We ran r2SCAN+rVV10 on rescaled PBEsol geometries on the solute Ag on the (111) surface of Ni [Fm-3m] (unreconstructed, with the A step (close-packed, with a square microfacet), on the vicinal (557) surface with terraces 12.0 Å wide, one Ag per 7.3 Å of step, with Ag as an adatom on the terrace, in an fcc hollow) and found that its Ag magnetic moment is 0.0 Bohr magnetons. When the gas-phase reaction Ag(OtBu) → Ag(OH) + Me2C=CH2 is calculated with CCSD(T)//PBE0-D3(BJ) (remark: not checked against measurements), the heat of reaction at 298 K (ΔH, negative if exothermic) is 68.5 kJ/mol. When the gas-phase reaction HCl + SiH(OSiH3)3 → H2 + SiCl(OSiH3)3 (second reactant: a molecular model of a hydride; surface modeled: silica) is calculated with transition-state theory with Eckart tunneling on PW6B95-D3(BJ)//ωB97X-D3(BJ) (remark: not checked against measurements), the log₁₀ of the second-order rate constant (cm³ molecule⁻¹ s⁻¹) in the infinite-pressure limit at 100 °C is -31.5, the log₁₀ of the second-order rate constant (cm³ molecule⁻¹ s⁻¹) in the infinite-pressure limit at 200 °C is -27.6, the log₁₀ of the second-order rate constant (cm³ molecule⁻¹ s⁻¹) in the infinite-pressure limit at 300 °C is -25.1 and the log₁₀ of the second-order rate constant (cm³ molecule⁻¹ s⁻¹) in the infinite-pressure limit at 400 °C is -23.2. When a surface O atom (bonded to Ga, and to Si of the adsorbate; 0.2 Å below the adsorbate-free surface's top heavy atom) beside reacted SiCl4 (split into Cl3Si (on O and Zn) and Cl (on Ga)) on clean amorphous InGaZnO4 surface (areal coverage of 0.86 per square nanometer) is calculated with PBEsol ΔSCF on r2SCAN+rVV10 geometries (remark: its lab check passed, but had no case like this; one small patch, and a learned potential made the glass; other products may be lower), the binding energy Eb of the oxygen 1s level with respect to the vacuum level of the surface without adsorbates (calibrated to one measured line) is 537.35 eV and the O 1s binding energy shift relative to the substrate peak is 1.26 eV. We ran r²SCAN on the point defect Sb(Si) in sinoite (Si2N2O) (charge-state-specific ground-state geometry) (remark: the supercell may bias an open shell's anisotropy; not checked against measurements) and found that its slope of the defect formation energy versus biaxial strain in the (001) plane (tensile positive) for charge state 0 is -187 meV/% and its formation energy change per unit tensile strain under [100] uniaxial stress, defect charge 0 is -114 meV/%. We ran transition-state theory on optB88-vdW//r2SCAN+rVV10 on the reaction C2H3O2* → CH3* + CO2 at a full inhibitor layer of acetic acid (bound by AcOH → C2H3O2* + ½ H2; 5.6 per nm²) on pristine TiN(100) (surface cell area 1.78 nm²) (remark: r2SCAN+rVV10 missed its lab check on layers' densities and losses; a higher saddle may lie on the way; faster ways of decomposing weren't searched; with estimated vibrations) and found that its log10 of the net turnover frequency in s⁻¹ at 150 °C, neglecting competing reactions is -16.3, its log10 of the net turnover frequency in s⁻¹ at 250 °C, neglecting competing reactions is -10.6, its log10 of the net turnover frequency in s⁻¹ at 350 °C, neglecting competing reactions is -6.8 and its log10 of the net turnover frequency in s⁻¹ at 450 °C, neglecting competing reactions is -4.0. We ran r2SCAN+rVV10//rev-vdW-DF2 on the acac-release step SiH2OC(CH3)(CHC(CH3)(O))* ⟶ acac* + SiH2* at the Mo(111) surface (acac: acetylacetonate) (remark: the same calculation in rev-vdW-DF2 missed its lab check; the barrier may be too low, as DFT didn't follow the whole path) and found that its ETS − EIS, with the adsorbed reactant as initial state is 0.45 eV. When wurtzite Al0.67Sc0.33N containing 8.33 at.% boron relative to total cations ((0001) film, +3% biaxial strain, one Al28Sc16B4N48 SQS, single-domain) is calculated with PBEsol (remark: not checked against measurements; functionals disagree widely), the e33 is 3.97 C m⁻². We ran r²SCAN on substitutional N on the O site in amorphous Ga-Zn-O (Ga:Zn = 1:5) (3-fold O site, pre-defect distances 1.82/1.84 Å to Ga and 1.98 Å to Zn) (remark: a learned potential made the glass; not checked against measurements, and a related check on crystals missed; the RPA puts such levels lower in energy; one site in one model; the holes would rather be in the valence band) and found that its Ec − ε(−1/+1) is 1.51 eV. When a free pair of neutral strontium and tungsten atoms (lowest potential curve found, separated-atom asymptote set to zero) is calculated with scalar-relativistic LDA (remark: not checked against measurements; lacks spin-orbit coupling, which matters here), the pair interaction energy at an interatomic distance of 1.1 Å is 140.5 eV, the pair interaction energy at an interatomic distance of 1.2 Å is 89.83 eV, the pair interaction energy at an interatomic distance of 1.3 Å is 57.98 eV, the pair interaction energy at an interatomic distance of 1.4 Å is 37.14 eV, the pair interaction energy at an interatomic distance of 1.5 Å is 23.09 eV and the pair interaction energy at an interatomic distance of 1.6 Å is 13.99 eV. We ran r2SCAN+rVV10 on Zr-alloyed anatase TiO2 with 1 Zr on the Ti sublattice per 8 formula units ((001) film at -2% biaxial strain, space group P1, the ideal anatase cell's axes a ≤ b) (remark: not checked against measurements) and found that its lattice parameter a is 3.725 angstrom, its lattice parameter b is 3.725 angstrom, its lattice parameter c is 9.993 angstrom and its cell volume per formula unit is 34.67 Å^3. We ran RPBE on r2SCAN geometries on vacancy-mediated migration of Ru in ZrN [Fm-3m, No. 225] (on the Zr sublattice, in a pair with one Zr vacancy) (remark: the same calculation in r2SCAN missed its lab check; a lower path may be missing) and found that its Q at fixed vacancy concentration is 2.32 eV.